Simulation summary

Within HSE06, the P_O defect in Cu3Ru4LaO12 [Im-3] (substitution level 1/24) (remark: doubtful: this method may have relaxed the cell to another structure than the given one) is found to have an electronic density of states near the Fermi level (within about 0.4 eV) of 0.280 states/eV per atom.